YPd3S4 in Pm-3n, r2SCAN structure by HSE06 -> ballistic conductance per unit area across the (001) plane 0.233 ×10¹⁵ S/m², ballistic conductance per unit area across the (110) plane 0.260 ×10¹⁵ S/m², ballistic conductance per unit area across the (111) plane 0.276 ×10¹⁵ S/m²
gaseous B(SiH3)3, name: tris(silyl)borane by binary-encounter-Bethe (BEB) theory on Hartree-Fock orbitals with an ωB97M-V threshold (remark: not checked against measurements) -> Maxwellian electron-impact ionization rate coefficient at Te = 2 eV 4.4e-16 m³/s, Maxwellian electron-impact ionization rate coefficient at Te = 3 eV 3.7e-15 m³/s, Maxwellian electron-impact ionization rate coefficient at Te = 5 eV 2.4e-14 m³/s, Maxwellian electron-impact ionization rate coefficient at Te = 10 eV 1.2e-13 m³/s
cyclo[CH2CH2CH2CHCH] adsorbed on Co/Si-terminated CoSi2(110) by r2SCAN+rVV10//rev-vdW-DF2 (remark: the same calculation in rev-vdW-DF2 missed its lab check) -> adsorption energy (negative values indicate binding) -1.55 eV, formation energy with CH4(g) and H2(g) as reference states 3.88 eV
amorphous SiO2 with 4.1 OH per nm², reaction O-H* + O-BCl2* → (O)2BCl* + HCl (later ligand exchange; following O-H* + BCl3 → O-BCl2* + HCl; the grafted B is bonded to one O and one OH of the surface), 1.45 nm² cell by transition-state theory on HSE06-D3(BJ)//r2SCAN+rVV10 (remark: r2SCAN+rVV10 missed its lab check on barriers; one patch of a glass that a learned potential made) -> log₁₀ of the first-order rate constant for barrier crossing at 100 °C, in s⁻¹ 5.4, log₁₀ of the first-order rate constant for barrier crossing at 200 °C, in s⁻¹ 7.0, log₁₀ of the first-order rate constant for barrier crossing at 300 °C, in s⁻¹ 8.1, log₁₀ of the first-order rate constant for barrier crossing at 400 °C, in s⁻¹ 8.8
amorphous Si3N4 with 4.3×10¹⁴ cm⁻² NH2 and 4.3×10¹⁴ cm⁻² NH, reaction EtSH → SEt* + H* (by S-H scission, opening one of the surface's Si-N bonds; EtSH = ethanethiol), cell footprint 1.16 nm², gas pressure set to 10 Pa by transition-state theory on HSE06-D3(BJ)//r2SCAN+rVV10 (remark: r2SCAN+rVV10 missed its lab check on sticking probabilities; its edge-sharing tetrahedra may be unusually reactive; one patch of a glass that a learned potential made; the slab has a lower form; with estimated vibrations) -> log10 of the first-order rate constant for reaction of the adsorbed species, in s⁻¹, at 250 °C 4.1
gas-phase reaction MoOF4 + Si(OH)(OSiH3)3 → MoO(OH)F3 + SiF(OSiH3)3, second reactant: a molecular model of a lone silanol; surface modeled: silica by PW6B95-D3(BJ)//ωB97X-D3(BJ) (remark: not checked against measurements) -> activation enthalpy at 298 K relative to the separated reactants on the singlet surface 2.7 kJ/mol
pseudomorphic Pb/W(100) by PBEsol (remark: the same calculation in r2SCAN+rVV10 missed its lab check on wetting) -> per-atom energy of deposited monolayer 1 relative to the unstrained bulk metal (negative if the film wets the substrate) -1.34 eV, layer 2 addition energy per atom, relative to the equilibrium bulk metal 0.08 eV, energy per unit area to cover the bare substrate with one monolayer taken from the bulk metal -2.16 J/m², energy per atom to bury the first monolayer beneath the top substrate layer 4.48 eV
clean Si0.5Ge0.5(001)-2×1, band of the symmetric Si-H stretch of SiH3 bonded to Si (one mode per cell) at the reacting site after the step SiH4(g) → SiH3* + H* (at the two atoms of one dimer (bare Si and bare Si)), simulation cell of 2.5 nm² by rev-vdW-DF2 (remark: the product may have lower forms) -> vibrational frequency in the harmonic approximation 2117 cm^-1
gaseous Fe(C4H6)(CO)⁺, quartet, cation of: (butadiene)(carbonyl)iron by ωB97X-D3(BJ) -> length of the shortest bond between central Fe and ligand C 1.956 Å, longest center-to-ligand Fe–C distance 2.270 Å, C-Fe-C4H6 angle 151 degrees
SiMe3(NMe2) adsorbed on fluorinated monoclinic HfO2(001), with 7.6 bridging F per nm², molecular adsorbate, areal density 0.95 nm⁻² by RPA+rSE@PBEsol//r2SCAN+rVV10 (remark: not checked against measurements; one of several forms of this termination; the surface is metastable, as it has a lower form) -> E_ads (negative for stable adsorption) -1.38 eV
a-InZnO (In:Zn = 1:2), O atom (bonded to 2 In and 2 Zn; to 2 In and 1 Zn without the defect; 2.53 Å from the defect) at interstitial H (charge -1; as a hydroxyl; nearest metals Zn at 2.5 Å, Zn at 2.5 Å, Zn at 2.6 Å, Zn at 2.6 Å and In at 2.7 Å) by r²SCAN (remark: not checked against measurements; a learned potential made the glass; it may ionize in a larger cell; metals trap two of the electrons, and in HSE06 such forms are almost never as stable as charge +1; without the cell's charged background, about 0.2 eV higher per unit of positive charge; with the core hole its sign may differ) -> initial-state O 1s binding energy relative to the average for oxygen in the defect-free film -0.55 eV, O 1s binding energy shift in the initial-state approximation, relative to the same atom without the defect -0.18 eV
gaseous TeH(SiH3), name: hydrido(silyl)tellurium by binary-encounter-Bethe (BEB) theory on Hartree-Fock orbitals with an ωB97M-V threshold (remark: not checked against measurements) -> 10 eV total electron ionisation (EI) cross-section 0.416 Å², 12 eV total electron ionisation (EI) cross-section 1.23 Å², 15 eV total electron ionisation (EI) cross-section 2.89 Å², 20 eV total electron ionisation (EI) cross-section 5.51 Å², 30 eV total electron ionisation (EI) cross-section 8.58 Å², 50 eV total electron ionisation (EI) cross-section 10.2 Å²
InGaZnO4 (amorphous, low density, 4.75 g/cm³), In atom (bonded to 4 O; 3.15 Å from the defect) at an O vacancy holding one H (charge -1; as H on metal; the missing O was bonded to 1 In, 1 Ga and 2 Zn; nearest metals Zn at 1.7 Å, Ga at 2.0 Å, Zn at 2.3 Å, In at 2.5 Å and Zn at 3.2 Å) by r²SCAN (remark: such values missed their lab check, which had only other elements; a learned potential made the glass; it may ionize in a larger cell; metals trap two of the electrons, and in HSE06 such forms are almost never as stable as charge +1) -> ¹¹⁵In quadrupolar coupling constant C_Q -313 MHz, EFG asymmetry parameter η 0.85
cubic zinc(II) sulfide, substitutional Sn impurity at the Zn site (SnZn), spin state with total moment 1 μB for defect charge +1 and 0 μB for defect charge 0 by HISS (remark: such barriers missed their lab check, and real ones can be far lower) -> classical electron trapping barrier from configuration-coordinate potential energy curves, defect charge +1 before capture 0.60 eV, nonradiative electron capture barrier in the Marcus approximation, charge state +1 before capture 0.45 eV, Eb,p (classical, CC diagram, q = 0 before capture) 1.20 eV, hole capture barrier from Marcus theory (initial charge state 0) 0.84 eV
loss of the (CH3)3CN ligand from adsorbed Mo((CH3)3CN)Cl2, giving MoCl2* + (CH3)3CN*, on Mo(110) by r2SCAN+rVV10//rev-vdW-DF2 (remark: the same calculation in rev-vdW-DF2 missed its lab check; a bond is so stretched that an adsorbate may be little more than its pieces) -> transition-state energy relative to the adsorbed reactant 0.62 eV
H adsorbed on clean Ru(0001), coverage 11.9 nm⁻², cell area 0.76 nm² by rev-vdW-DF2//r2SCAN+rVV10 (remark: r2SCAN+rVV10 missed its lab check on level shifts) -> Φ 5.24 eV, work function change upon surface modification 0.00 eV